At the r²SCAN level, an extra B atom in amorphous MoN (mean over cells) (remark: not checked against measurements; the chain of hops may not join up in DFT; a learned potential made the glass) shows a zero-point correction to the activation energy of diffusion of -0.05 eV.
According to r²SCAN, an additional O atom in a-TiN (average over structural realizations) (remark: not checked against measurements; a most stable site has a host atom moved to another place, and a lower one may have been missed; leaves out a cell with no converged saddle; a learned potential made the glass) has a zero-point correction to the activation energy of diffusion of 0.01 eV.